1. V4GaIn3O16 [#5]: B1WC (remark: doubtful: it includes the strain energy of another functional's geometry) E_mix (ref. InVO4 and GaVO4, both P2/c) 11.49 meV/atom